DFT results

We ran r²SCAN on Zr substituting for Y in rock-salt YN (Fm-3m) (6.25% Zr) and found that its calculated largest gap near E<sub>F</sub> is 0.538 eV and its calculated ε(lowest unoccupied) − ε(highest occupied) is 0.000 eV. As measured, undoped YN (Fm-3m) has a band gap of 1.5 eV.